Simulation summary

Crystal	Symmetry	System	Functional	Remark	Result
gaseous P(tBu)	-	name: (tert-butyl)phosphorus	ωB97X-D3(BJ)	-	Hirshfeld charge on P 0.02 e; net charge on the tert-butyl ligand from Hirshfeld population analysis -0.02 e; Hirshfeld ρs(P) 1.78; Hirshfeld spin population on the tert-butyl ligand 0.22
monoclinic hafnium oxide	P21/c, monoclinic	Sn–N defect pair (Sn_{Hf}–N_{i}), charge +2, C1 symmetry, atom: the defect's N, with 2 O and 4 Hf as neighbours	r2SCAN	-	largest wavenumber from the one-atom partial Hessian (rest of the lattice frozen) 918 cm^-1; single-atom vibrational frequency along the axis of intermediate stiffness with all other atoms frozen 762 cm^-1; lowest principal Einstein frequency of the atom with the rest of the lattice held fixed 295 cm^-1
amorphous Si3N4 surface with 4.3 NH2 and 4.3 NH groups per nm²	-	Hf atom (in C6H18HfN3; bonded to 3 N, and to 2 N of the surface) of the adsorbed product of the step N-H* + Hf(NMe2)4 → N-Hf(NMe2)3* + HNMe2, surface coverage 0.86 nm⁻²	r²SCAN ΔSCF on r²SCAN+rVV10 geometries	its lab check passed, but had no case like this; one small patch, and a learned potential made the glass; the surface is metastable, as it has a lower form; its calibration, in a metal, may not carry over; the product may have lower forms; less sure for a transition metal in a compound	Hf 4f7/2 XPS binding energy referred to the vacuum level of the surface before adsorption and calibrated to a single measured peak 19.77 eV
aqueous-phase ligand exchange [Ag(H2O)5]⁺ + C3H2O4²⁻ → [Ag(C3H2O4)(H2O)2]⁻ + 3 H2O	-	ligand, in any protonation state: malonate	ωB97M-V/C-PCM//B3LYP-D4 with no outer waters	the same calculation in ωB97M-V/SMD missed its lab check; a structure keeps a stray imaginary mode	log10 of the association constant at 25 °C 9.3
fragmentation of adsorbed CH2CHCHN(CH2)CH2 into CH2NCH2 and CH2CHCH adspecies on Si-terminated NiSi2(111)	-	-	optB88-vdW//rev-vdW-DF2	not checked against measurements	reaction energy at infinite separation of the adsorbed species -0.03 eV
monoclinic (P21/c) HfO2 with Ti on 6.25% of the cation sites	-	clamped to the polar phase's (111) plane at +3% biaxial strain, in its own lowest orientation, one quasi-random Hf30Ti2O64 cell	r²SCAN+rVV10	-	V per cation 33.29 Å^3; half the trace of the in-plane stress tensor (tensile positive) 0.5 GPa
[Cu(C2O4)(OH)]²⁻ in aqueous solution	-	linear, singlet, ligand bound by 1 carboxyl O; ligand, in any protonation state: oxalate	ωB97M-V/SMD//B3LYP-D4 with 12 explicit outer waters	-	net intrinsic atomic orbital charge of the outer-sphere water molecules -0.62 e
clean Ru(0001)	-	HfCl4 adsorbed on a full inhibitor layer of butanethiol (bound by BuSH → C4H9S* + ½ H2; 5.7 per nm²), less one molecule per cell,, surface cell area 1.57 nm²	transition-state theory on optB88-vdW//r²SCAN+rVV10	not checked against measurements; with estimated vibrations	log10 of the rate coefficient for molecular desorption in s⁻¹ at 150 °C 11.0; log10 of the rate coefficient for molecular desorption in s⁻¹ at 250 °C 12.0; log10 of the rate coefficient for molecular desorption in s⁻¹ at 350 °C 12.7